Calculated properties

Within r²SCAN+U, rhombohedral BeCo2Al6O12 [R-3m, rhombohedral] is found to have a shear modulus of 115 GPa and a Young's modulus of 292 GPa.